DFT results

Q: What does DFT (r2SCAN) give for monoclinic Pu$_2$Si$_2$O$_7$ in C2/m?
A: The E$_f$ is -3.26 eV per atom.

Task: estimate the DFT (r2SCAN) result for cubic GaAuBa in P2$_1$3.
Answer: E$_f$ -0.74 eV per atom

Task: estimate the DFT (r2SCAN) result for rhombohedral Y$_3$Ca$_5$S$_8$ in R-3m.
Answer: E$_f$ -2.37 eV per atom

Q: What does DFT (r2SCAN) give for tetragonal NbHf$_2$Ge$_2$ in P4/mbm?
A: The E$_f$ is -0.75 eV per atom.

Q: What does r2SCAN+rVV10 give for cubic Y$_6$CaSe$_8$ in Fm-3m?
A: The E$_f$ is -2.16 eV per atom.

Q: What does DFT (r2SCAN) give for orthorhombic TaTi$_2$La$_3$O$_{11}$ in Pmc2$_1$?
A: The E$_f$ is -3.59 eV per atom.

Task: estimate the r2SCAN+rVV10 result for orthorhombic VAgK$_2$S$_4$ in Fddd.
Answer: E$_f$ -1.11 eV per atom

Q: What does DFT (r2SCAN) give for monoclinic W$_2$EuRbO$_8$ in C2/c?
A: The E$_f$ is -2.62 eV per atom.

Task: estimate the DFT (r2SCAN) result for Sr2Pd2Si in C2/c.
Answer: E$_f$ -0.70 eV per atom

Q: What does DFT (r2SCAN) give for HfMnZn11 in C2/m?
A: The E$_f$ is -0.11 eV per atom.

Q: What does r2SCAN+U give for monoclinic PaCoBaO$_5$ in C2/c?
A: The E$_f$ is -2.90 eV per atom.

Q: What does DFT (r2SCAN) give for tetragonal ZrScAs$_2$ in I4$_1$/amd?
A: The E$_f$ is -1.46 eV per atom.

Q: What does DFT (r2SCAN) give for tetragonal Ga$_4$Pt$_3$Ba in P4/mmm?
A: The E$_f$ is -0.77 eV per atom.

Task: estimate the r2SCAN+rVV10 result for triclinic C$_{13}$H$_{13}$F$_3$N$_2$O$_2$ in P-1.
Answer: E$_f$ -0.38 eV per atom

Task: estimate the DFT (r2SCAN) result for KHC4O4Cl2 in P1.
Answer: E$_f$ -0.92 eV per atom

Q: What does DFT (r2SCAN) give for orthorhombic Nb$_3$GaO$_9$ in Pmc2$_1$?
A: The E$_f$ is -2.65 eV per atom.